crystal & space group & theory & remark & top zone-centre optical mode [1/cm] \\
\hline
Ta$_3$Co$_3$Cu$_4$ & P3m1 & EAM (force field) & without LO-TO splitting & 286 \\
NbMoRuCu & F-43m & PET-OMat-S (machine-learned potential) & without LO-TO splitting & 194 \\